crystal; symmetry; case; functional; remark; result
bare tetragonal SrTiO3(001), TiO2-ended; -; ordered monolayer of the amine C4H11N (R-NH2 → RNH2*, R = butyl); r2SCAN+rVV10 on rev-vdW-DF2 geometries; "not checked against measurements; a small difference, which magnifies errors"; ΔE per added molecule (3.30 → 4.95 molecules/nm², ΔE < 0 favorable) -1.1 eV
gaseous NbCl4(OiPr); -; name: tetrachloro(isopropoxo)niobium; binary-encounter-Bethe (BEB) theory on G0W0 levels//ωB97X-D3(BJ); not checked against measurements; "total electron-impact ionization cross section Q_ion(100 eV) 27.3 Å²; total electron-impact ionization cross section Q_ion(200 eV) 21.5 Å²; total electron-impact ionization cross section Q_ion(500 eV) 12.5 Å²; total electron-impact ionization cross section Q_ion(1000 eV) 7.54 Å²"
InAs; F-43m; uniaxial tension along [100] superimposed on a constant hydrostatic pressure of 4 GPa, other stress components relaxed, stress and strain relative to the hydrostatic state; r2SCAN; past the first instability in r2SCAN; "volumetric strain at a tensile strain of 22.5% 6.6 %; volumetric strain at a tensile strain of 25% 7.4 %; volumetric strain at a tensile strain of 27.5% 7.9 %; volumetric strain at a tensile strain of 30% 8.0 %; volumetric strain at a tensile strain of 32.5% 7.8 %; volumetric strain at a tensile strain of 35% 6.4 %"
O vacancy with added 2 H near the interface of amorphous Al2O3 on SnO(001); -; located in SnO, interface 1 at a distance of 2.7 Å; r2SCAN+rVV10; "one site in one model; the passivant doesn't stay bonded at the defect; this method missed its lab check"; "d(O-H), q = +3 0.972 Å; harmonic O-H stretching-mode wavenumber (q = +3) 3676 cm-1; anharmonic ν̃(O–H) stretch, charge state +3 3502 cm-1; harmonic O-D bond-stretching wavenumber, charge state q = +3 2676 cm-1; O-D stretch frequency including anharmonicity, defect charge +3 2583 cm-1"
amorphous SiO2 with 2.1 OSiMe3 and 2.1 OH per nm²; -; etch step (*O)3Si(OH) + HF(g) + HF(g) → (*O)3SiF + HF(g) + H2O(g) (HF replacing OH, with a second HF as the proton's relay), at the Si that starts bonded to O at 1.60, O at 1.61, O at 1.62 and O at 1.65 Å, whose 1.62 Å bond breaks, 1.45 nm² cell; r2SCAN+rVV10; "one patch of a glass that a learned potential made; one site of one small amorphous model"; Δμ per cell along the outward normal (final minus initial surface, any gaseous product removed) 0.13 e Å
a-InGaZnO (In:Ga:Zn = 1:3:2); -; "Ga atom (neighbours O at 1.86, 1.88 and 1.92 Å; H at 1.57 Å; nearest metal Zn at 2.85 Å; 1.57 Å from the defect) at an O vacancy holding two H (charge 0; as two H on metals; the missing O was bonded to 2 Ga and 2 Zn; nearest metals Zn at 1.9 Å, Ga at 2.0 Å, Ga at 2.1 Å, Zn at 2.4 Å and Zn at 3.4 Å)"; LAK ΔSCF on r2SCAN geometries; "not checked against measurements; a learned potential made the glass"; Ga 2p binding energy relative to the average for gallium in the defect-free film 0.18 eV
wurtzite AlN; -; Ru-for-Al substitution, charge 0, spin 1/2, about C1 symmetry, nucleus: Al with 4 N at 1.84 to 1.89 Å, 3.21 Å from the atom with the most spin; DD-PBE0 on HSE06 geometries; the isotropic part lacks core polarization; "a_iso(²⁷Al) 17.3 MHz; ²⁷Al dipolar hyperfine coupling b (A_∥ = a_iso + 2b) 1.50 MHz"
Cl substituting for Si at the Σ11 (113)[1-10] symmetric tilt grain boundary in fluorite CoSi2; -; substituting for Si 1.1 Å from the boundary plane, one solute atom per 0.94 nm²; r2SCAN; "not checked against measurements; may not be fully relaxed"; impurity segregation energy with respect to a substitutional lattice site in bulk CoSi2 (negative if bound) -0.98 eV